With SevenNet-0 (machine-learned potential), we obtain for Pt$_{2}$CuAl (Pmmm) a lowest Γ-point phonon frequency excluding acoustic modes (imaginary reported as negative) of 72.71 cm^-1. With PBEsol, we obtain for LaPd$_{2}$Al$_{2}$ (P4/nmm) ((001)-plane biaxial strain: +0.5%) a lowest Γ-point phonon frequency excluding acoustic modes (imaginary reported as negative) of 53.13 cm^-1. Calculations on PdCuAu$_{6}$ (I4/mmm) with PET-OMat-S (machine-learned potential) yield a lowest Γ-point phonon frequency excluding acoustic modes (imaginary reported as negative) of 56.98 cm^-1. Calculations on Hf$_{3}$Ti$_{3}$CoSeS (P$\bar{6}$) with PBEsol yield a lowest Γ-point phonon frequency excluding acoustic modes (imaginary reported as negative) of 100.5 cm^-1. Calculations on Ca7Sb3O2 (I4/mmm) with MACE-MPA-0 (machine-learned potential) yield a lowest Γ-point phonon frequency excluding acoustic modes (imaginary reported as negative) of 52.59 cm^-1. With PBEsol, we obtain for UAsTe (I4/mmm) a lowest Γ-point phonon frequency excluding acoustic modes (imaginary reported as negative) of 67.68 cm^-1. Calculations on RbNa2Li3P2 (R-3m) with PBEsol yield a lowest Γ-point phonon frequency excluding acoustic modes (imaginary reported as negative) of -74.89 cm^-1. With rev-vdW-DF2, we obtain for LiAsO$_{2}$ (P4/nmm) a lowest Γ-point phonon frequency excluding acoustic modes (imaginary reported as negative) of -370.9 cm^-1, a reflectivity at 589 nm of 28.54 %, an index of refraction n for 589 nm light of 3.133, an imaginary refractive index (589 nm) of 0.676, an index of refraction n for 193 nm light of 1.657 and an imaginary refractive index (193 nm) of 1.325.